Simulation summary

[DFT-r2SCAN] ZnSe (space group F-43m) doped with Cl to 1.4×10²¹ cm⁻³ (6.25% substitution of Se), neutral dopants in a periodic supercell, undoped r2SCAN lattice parameters, without SOC (remark: the same calculation in HSE06 missed its lab check; the sampled k-points may miss some valleys): Fermi energy measured from the top of the valence band = 3.147 eV, increase in the optical absorption threshold energy = 1.423 eV, m*e,opt = 0.421 m0, unscreened plasma energy ħω_p = 2.12 eV
[optB88-vdW//rev-vdW-DF2] H₂O(ad) → OH(ad) + H(ad) on EtCp/Ru(101̄5) (EtCp precoverage 1.8 × 10¹⁴ cm⁻²), lateral cell area: 1.69 nm² (remark: the same calculation in rev-vdW-DF2 missed its lab check on clean surfaces' barriers; any barrier to entering the layer is left out): ETS relative to the gas-phase reactant = -0.13 eV
[PBEsol on rescaled r2SCAN geometries] cubic PtAl₂ [Fm3̄m], free-standing [100] nanowire (d = 0.94 nm), wire stoichiometry Al₁₆Pt₈, 24 atoms in the 1D unit cell (remark: this method missed its lab check on elements' work functions): workfunction ϕ = 4.12 eV
[RPBE on rescaled rev-vdW-DF2 geometries] F diffusion into the Si/Ti-terminated Ti₅Si₃(0001) surface, adsorbed fluorine at 4.2 atoms per nm² (2 per cell), only the most loosely bound atom leaving the adlayer, from its most favorable surface site to its most favorable site at most 2.15 Å below the surface (remark: not checked against measurements; the saddle leads to a state with another adatom moved): zero-point-exclusive overall barrier height = 1.66 eV